First-principles data

Q: What does r²SCAN give for Ba2Sr2LaAl3Ta2O15 [R-3m]?
A: The E_form is -3.37 eV atom⁻¹.

Q: What does optB86b-vdW give for Hf2Ru3Sb2 [R3m, rhombohedral]?
A: The D_calc is 11.85 g cm⁻³ and the energy relative to the most stable decomposition products is -23 meV per atom.

Task: estimate the r²SCAN result for CoIrSb6 [C2/m, monoclinic].
Answer: net spin moment 0.00 μB/atom

Task: estimate the r²SCAN result for Ti3AlO [Cmcm, orthorhombic].
Answer: net spin moment 0.00 μB/atom

Task: estimate the r²SCAN result for Fe3Se [Pmmn] (remark: the magnetic order is undecided).
Answer: largest atomic magnetic moment 3.01 μ_B, net magnetization 1.49 T, magnitude of the spin polarization at the Fermi level 6 % and ferromagnetic stabilization energy relative to the lowest competing magnetic order 2 meV per magnetic atom

Task: estimate the r²SCAN result for a (001)-oriented Rb2K4O surface [I4/mmm, tetragonal].
Answer: surface energy 0.09 J/m^2

Task: estimate the r²SCAN with the gap of HSE06, with independent particles result for Li3Ba2NbN4 [C2/c, monoclinic].
Answer: highest principal refractive index n_max (450 nm) 2.62

Task: estimate the r²SCAN result for Ni5Al6O14 [C2/m, monoclinic].
Answer: volume per atom 9.3 A^3/atom